Calculated properties

PET-MAD-S 1.6 (machine-learned potential) run on AuAlS2 in R-3m, -1% biaxial strain in the (0001) plane finished: cell volume per atom = 19.1 Å3/atom